Simulation summary

Formula, Symmetry, Method, Result
Cs2KAgO2, #58, r²SCAN+rVV10, theoretical E_g 2.20 eV
MnCrN2, #122, HSE, theoretical minimum vertical gap between the valence and conduction bands 0.93 eV
ScSn, I41/amd, r²SCAN, absorption cross section per unit volume of a small sphere in water from 400 to 700 nm 10 μm²/μm³; absorption cross section per unit volume of a small sphere in water from 700 to 1350 nm 4.4 μm²/μm³
V6CoAl, #200, r²SCAN, nearest-neighbour V–V distance 2.28 angstrom; shortest V–Co bond length 2.61 angstrom; shortest V–Al bond length 2.64 angstrom